compound	system	method	length of the new Si-F bond in the product [Å]	length of the new O-H bond in the product [Å]
α-cristobalite SiO2(101) with 4.9 single silanols per nm²	etch step (*O)3SiH + HF(g) → (*O)2SiHF + *OH (HF breaking the Si-O back bond), 1.63 nm² cell	r2SCAN+rVV10	1.59	0.96
Si(100)-(2×1), with one F on each dimer atom	etch step (*O)2(*SiF)SiF + HF(g) → (*O)(*SiF)SiF2 + *OH (HF breaking the Si-O back bond; O inserted in two of its back bonds), 1.18 nm² cell	r2SCAN+rVV10	1.60	0.97